Computed values

formula  symmetry  functional  conduction-band effective mass [m_0]
tetragonal Hf3SiO8  I-42m, no. 121  PBE  1.34